First-principles data

pre-reactive complex for the protonolysis reaction AlF3 + HBr → AlBrF2 + HF in the gas phase, S = 0; r²SCAN-D4//ωB97X-D3(BJ) (remark: not checked against measurements); enthalpy relative to the separated reactants at 298 K -49.2 kJ mol⁻¹
unimolecular gas-phase decomposition of Ni(CO)2(N2) to Ni(CO)2 + N2; CCSD(T)//ωB97X-D3(BJ) (remark: not checked against measurements; some of this molecule's thresholds have a large triples correction); dissociation energy at 0 K 0.69 eV
Al2O3 on cation-terminated In0.5Ga0.5As(001), O vacancy (charge 0; 0.8 Å into the amorphous Al2O3 from the interface; nearest its centre are In at 1.4 Å, Al at 1.9 Å and O at 2.8 Å) in a stack; PBEsol on HSE06 geometries (remark: atoms' shifts narrowly missed their lab check; one small model of the interface; the alloy is an ordered stand-in; atoms move off their sites); initial-state In 3d XPS shift produced by the defect at a single atomic site 1.4 Å from its center -0.41 eV; initial-state Al 2p XPS shift produced by the defect at a single atomic site 1.9 Å from its center 0.21 eV; initial-state O 1s XPS shift produced by the defect at a single atomic site 2.8 Å from its center 0.33 eV; initial-state O 1s XPS shift produced by the defect at a single atomic site 3.0 Å from its center -0.19 eV; initial-state Ga 2p XPS shift produced by the defect at a single atomic site 3.2 Å from its center 0.40 eV; initial-state O 1s core-level shift (CLS) in binding energy due to the defect for a single atom at 3.3 Å from its centre (lower in value of 2 inequivalent sites there) 0.15 eV
Hf(NMe2)4 adsorbed on bare Ag(111), coverage 0.87 per nm², intact; vdW-DF2 (remark: the same calculation in r2SCAN+rVV10 missed its lab check); energy of adsorption, negative when adsorption is favorable -0.75 eV
reaction NiCl* + H* → Ni* + HCl* on Ni/Si-terminated NiSi(010) (axes b < a < c); RPBE//rev-vdW-DF2 (remark: the surface itself rearranges); reaction barrier referenced to the separately adsorbed reactants 1.37 eV
wurtzite Al0.67Sc0.33N(0001) thin-film capacitor with its top and bottom W(110) electrodes shorted together, 8 cation planes thick, ordered alloy with zigzag chains of the rarer cation, bcc W strained to fit the film, abrupt single-domain model, with 1/3 N removed for each outermost cation at its top interface, polarized away from the top interface, planes counted from the interface that the polarization points away from; r²SCAN+rVV10 (remark: not checked against measurements); average cation charge from Bader analysis in cation layer 1 1.88 e; average cation charge from Bader analysis in cation layer 2 2.22 e; average cation charge from Bader analysis in cation layer 3 2.23 e; average cation charge from Bader analysis in cation layer 4 2.22 e; average cation charge from Bader analysis in cation layer 5 2.22 e; average cation charge from Bader analysis in cation layer 6 2.22 e
unpassivated Si(100) reconstructed into asymmetric dimers with p(2×2) periodicity, band of the Hf-Cl stretch of Cl bonded to Hf (the higher in wavenumber of 2 such; one mode per cell) at the reacting site before the step HfCl3* → HfCl2* + Cl* (earlier: HfCl4 dissociates at its bond to Cl), simulation cell of 1.2 nm²; r²SCAN+rVV10 (remark: not checked against measurements); integrated IR absorption intensity per cell, polarised along the surface normal 19 km/mol
(101)-oriented alpha-cristobalite SiO2 with 4.9 Q3 Si-OH surface sites per nm², band of the bend of OH bonded to Si (mixed with the Si-O stretch of OH bonded to Si; the 2nd highest in wavenumber of 3 such; one mode per cell) at the reacting site before the step Sn-O-H* + HfCl4 → Sn-O-HfCl3* + HCl (earlier: SnCl4 binds at O-H and loses Cl as HCl, then H2O replaces the grafted group's Cl with OH, releasing HCl (three times)), simulation cell of 1.6 nm²; PBEsol (remark: not checked against measurements); integrated IR absorption intensity per cell, polarised along the surface normal 5.7 km/mol
a-Al2O3/a-In3GaZn2O8 stack, In atom (bonded to 4 O at 2.06 to 2.22 Å and 1 N at 2.16 Å; bonded to the added N; 6.4 Å into the amorphous In3GaZn2O8 from the interface) at an O vacancy with added N (charge -1; 6.8 Å into the amorphous In3GaZn2O8 from the interface) in a stack; r²SCAN ΔSCF on HSE06 geometries (remark: atoms' shifts narrowly missed their lab check; one small model of the interface; includes a wider rearrangement of the stack); In 3d core-level shift relative to the same atom in the defect-free structure -0.25 eV
β-Si3N4(0001) surface with 6.0 Si-H and 6.0 NH groups per nm², etch step (*N)2(*NH)SiH + HF(g) + H2O(g) → (*N)2SiHF···*NH2 + H2O(g) (HF adding across the Si-N back bond (to *NH), with H2O as the proton's relay), in-plane cell area of 1.50 nm²; RPBE//r²SCAN+rVV10 (remark: not checked against measurements); co-adsorption energy of the two reactant molecules (negative if bound) -0.32 eV; net energy change from isolated reactants to isolated products 0.42 eV; E(adsorbed products) − E(separated reactants) 0.55 eV; desorption energy of the gas-phase product -0.12 eV
amorphous HfO2 with a surface OH density of 6.7 nm⁻², Si atom (bonded to F and 3 C) of intact adsorbed SiMe3F, adsorption density 0.84 nm⁻²; HSE06 ΔSCF on r²SCAN+rVV10 geometries (remark: its lab check passed, but had no case like this; one small patch, and a learned potential made the glass); Si 2p3/2 core-level binding energy (CLBE, from the surface's pre-adsorption vacuum level, aligned to one measured peak) 106.66 eV
N vacancy close to the Al0.25Ga0.75N(0001)/Al2O3 interface, 1.5 Å inside Al0.25Ga0.75N from interface 1, Al2O3/Al0.25Ga0.75N on the (0001) Ga face; TASK (remark: one site in one model; a metastable level in HSE06; the same calculation in HSE06 missed its lab check); ε(0/-1) − E_VBM, Al0.25Ga0.75N 2.98 eV
SiHCl3* → SiCl3* + H* reaction on CO-precovered (6.2 CO/nm²) RuSi(110) of CsCl type with Ru/Si termination, A = 0.97 nm²; r²SCAN+rVV10//rev-vdW-DF2 (remark: the same calculation in rev-vdW-DF2 missed its lab check on clean surfaces' barriers; the clean surface's value is doubtful; DFT didn't follow the whole path); ΔE_TS relative to the clean surface (gas-phase reference for both) 0.09 eV
clean MgO(100) surface, etch step COF2(g) → COF (on 1 Mg and 1 O) + F (on 2 Mg), with the surface's Mg-O parted (COF2 breaking its C-F bond), in-plane cell area of 1.41 nm²; r²SCAN+rVV10 (remark: the product is barely a minimum; charges from the smooth valence density); overall Bader (AIM) charge on the atoms of gas-phase origin with the products adsorbed on the surface -0.43 e
Co substituting for Si at the coincidence interface of C54 TiSi2(001) with two sheets of graphene, substituting for Si 4.1 Å from the interface plane, one solute atom per 0.59 nm², matched at 1:4 surface cells, rotated by 0.1°, graphene strained by -2.8% and -3.4%, with a the shortest axis and c the longest; r²SCAN+rVV10 (remark: not checked against measurements; an idealized interface, with no sites tried inside the graphene); E_seg vs. substitutional solute in bulk TiSi2 (E_seg < 0: segregation favored) -0.69 eV
single W adatom on Zr-substituted Mo(110) (Zr in 1/4 of the top layer); r²SCAN+rVV10 (remark: the added element's arrangement is assumed); distance to the closest Mo atom at the energetically most favorable site 2.45 Å; vertical adatom height in the most favourable adsorption site, referenced to the clean surface's outermost atom 1.47 Å; Bader charge at the lowest-energy site -0.39 e; size of the adatom's Hirshfeld spin moment at its lowest-energy binding site 0.00 μB
clean TiN(100), S atom (in FS; bonded to F, and to 2 Ti of the surface) of reacted SF4 (split into FS (on Ti) and 3 × F (on Ti)), adsorption density 0.86 nm⁻²; RPBE ΔSCF on r²SCAN+rVV10 geometries (remark: not checked against measurements; other products may be lower); XPS chemical shift of S 2p3/2 vs. S bonded to 4 F in SF4(g) (adsorbate-free surface work function added) -11.70 eV
amorphous In-Ga oxide (In:Ga = 1:2), H atom (of a hydroxyl; nearest O at 0.981 and 1.86 Å; its O has Ga at 1.81 Å (which has 4 O), Ga at 2.06 Å (4 O)) at interstitial H (charge -1; as a hydroxyl; nearest metals Ga at 2.4 Å, Ga at 2.5 Å, Ga at 2.7 Å, Ga at 2.8 Å and In at 3.2 Å); r2SCAN (remark: such values missed their lab check, which had only other elements; a learned potential made the glass; it may ionize in a larger cell; metals trap two of the electrons, and in HSE06 such forms are almost never as stable as charge +1); ²H C_Q 0.241 MHz; asymmetry parameter η of the electric field gradient tensor 0.09
4H-silicon carbide, C–Sc complex (C_i–Sc_Si), at a cubic (k) Si lattice site, total spin moment 0 μB in the -1 charge state and 1 μB in the -2 charge state; DD-r²SCAN (remark: such values missed their lab check); relaxation energy in charge state -1, from the equilibrium geometry of charge state -2 0.49 eV; Huang–Rhys factor S for relaxation in charge state -1 from the geometry of charge state -2 8.3; accepting-mode phonon energy ħΩ for charge state -1, along the -1/-2 configuration coordinate 53 meV; relaxation energy in charge state -2, from the equilibrium geometry of charge state -1 0.46 eV; Huang–Rhys factor S for relaxation in charge state -2 from the geometry of charge state -1 8.1; accepting-mode phonon energy ħΩ for charge state -2, along the -1/-2 configuration coordinate 50 meV
sixfold-coordinated site on the α-AlF3 (01-12) surface, ligand transfer F* + SiCl(CH3)3 → Cl* + SiF(CH3)3, which hands Cl to a top Al atom (originally bonded to 6 F), cell area 1.92 nm²; ωB97M-V//r²SCAN+rVV10 (remark: r2SCAN+rVV10 missed its lab check on barriers; a higher saddle may lie on the way; a lower path may exist; the barrier may be largely the molecule's release from another site); ΔE‡ relative to the adsorbed state 1.88 eV; apparent activation barrier relative to the separated reactants 0.75 eV; E_a,rev (from the adsorbed products) 1.57 eV
F-43m BP host with sulfur incorporated at 1.56% of the phosphorus lattice positions (6.7×10²⁰ cm⁻³), non-SOC calculation, ordered array of neutral impurities, host at its undoped r2SCAN lattice constants; LAK on r²SCAN geometries (remark: not checked against measurements); E_F − E_C 0.181 eV
cluster of 3 Nb atoms on freestanding single-layer MoS2 with one S vacancy per 16 top-layer S sites, most stable configuration found, no reaction with the surface; rev-vdW-DF2 (remark: the same calculation in r2SCAN+rVV10 missed its lab check; rests on an intact structure that is metastable against reacting with the surface; the program warned about an electronic state; the flat form isn't level); cohesive energy per atom of the adsorbed cluster, including its bonding to the surface, vs. free atoms (positive = bound) 5.37 eV
amorphous Ga-Zn oxide (Ga:Zn = 5:1), O atom (bonded to 3 Ga; 3.08 Å from the defect) at an O vacancy with one H 3.9 Å away (charge -1; as H on metal; the missing O was bonded to 2 Ga and 2 Zn; the metals nearest to the vacant site are Ga at 1.4 Å, Ga at 1.7 Å, Ga at 2.1 Å, Ga at 3.0 Å and Ga at 3.6 Å); r2SCAN (remark: not checked against measurements; a learned potential made the glass; metals trap two of the electrons; without the cell's charged background, about 0.2 eV higher per unit of positive charge; with the core hole its sign may differ); O 1s binding energy shift in the initial-state approximation, relative to the O mean in the pristine film -0.01 eV; defect-induced initial-state shift in the O 1s binding energy of the same atom -0.40 eV
bare rutile SnO2(110), ordered monolayer of the phosphonic acid C10H6F17O3P (R-PO(OH)2 → RPO3H* + H*, R = 1H,1H,2H,2H-perfluorodecyl, H* on a surface anion), 3.11 molecules per nm², 2 per cell; optB88-vdW on rev-vdW-DF2 geometries (remark: this kind of calculation missed its lab check; sensitive to the slab's thickness; such changes were mostly too negative; a proton has passed between the heads, so the equation gives their average form); work function change upon coating (vacuum level shift, no band bending) -0.17 eV
HfO2/SiO2 on a Si(110) substrate, Si dangling bond (backed by three Si, a centre of the Pb family) near the interface, 0.8 Å into the Si from interface 4, the lower (110) face of Si against SiO2, total charge 0, reaction: Si• + H2 → Si-H + H; LC-ωPBE (remark: one path at one site in one model; the released atom ends up bonded, not free; the same calculation in HSE06 missed its lab check); energy change from the isolated neutral dangling bond and gaseous H2 to the initial state 0.33 eV; energy at the top of the minimum-energy path relative to the unreacted neutral dangling bond and isolated H2 1.26 eV; energy of the final state with respect to the neutral dangling bond plus free H2 0.23 eV
alpha-aluminum oxide [R-3c, No. 167], Hf–Ca complex (Hf_Al–Ca_Al), charge +2, spin 1, about C1 symmetry, nucleus: Ca with 6 O at 2.06 to 2.38 Å, part of the defect, 4.13 Å from the atom with the most spin; r²SCAN on HSE06 geometries; ⁴³Ca quadrupolar coupling constant C_Q 4.43 MHz; spin density integrated over the atom's Voronoi cell 0.030 electrons
zinc-blende SiGe [F-43m], S on Si's site, an ordered alloy, charge +1, spin 1/2, about Td symmetry, nucleus: S with 4 Ge at 2.51 Å, part of the defect, 2.51 Å from the atom with the most spin; DD-PBE0 on HSE06 geometries (remark: the isotropic part lacks core polarization); A_iso(³³S) 344 MHz; ³³S anisotropic hf interaction constant b (A_parallel = a_iso + 2b) 0.00 MHz
reaction SiH4* + F* → SiH3* + HF* on Si-terminated PtSi(011) (axes b < a < c) precovered with 5.1 F per nm², A = 1.58 nm²; rev-vdW-DF2 (remark: this method missed its lab check on clean surfaces' barriers; it may split as it lands; the surface itself rearranges; the barrier may be too high, as the path starts above the reactants' lowest state); reaction barrier referenced to the separately adsorbed reactants 1.92 eV
a free-standing (0001) film of 7 cation layers cut from α (corundum, R-3c) Al2O3, indexed on a 4.8 × 4.8 × 13.0 Å cell, 2×2 cell, bare, doped with 2 Mg for Al and 1 O vacancy per 78 Å² cell, dopants in the second cation layer; r²SCAN+rVV10 (remark: not checked against measurements); mean change on doping in the bond vectors of cation layer 7, counted from the face near the dopants 0.00 Å
the gas-phase dissociative ionization e⁻ + Pt(C2Me2)(CO)2 → Pt(CO)2 + MeC≡CMe⁺ + 2 e⁻, C2Me2: 2-butyne; ωB97M-V//ωB97X-D3(BJ) (remark: not checked against measurements); thermochemical onset at 0 K 10.46 eV
GaAs (gallium arsenide), Si–O complex (Si_Ga–O_As), charge 0, Cs symmetry, local vibrational mode: the 2nd highest of 4, an asymmetric As-Si-As stretch; RPBE at r²SCAN's lattice; harmonic vibrational frequency (64-site supercell, single k-point) 413 cm^-1
unmodified platinum (111), ordered monolayer of the thiol C11H24OS (R-SH → RS* + ½ H2, R = 11-hydroxyundecyl), 5 molecules/nm², 1 per cell; BEEF-vdW on rev-vdW-DF2 geometries (remark: not checked against measurements); reaction energy per molecule relative to the uncoated surface and gas-phase molecules (negative = favorable) -1.62 eV; WF of the uncoated surface 5.92 eV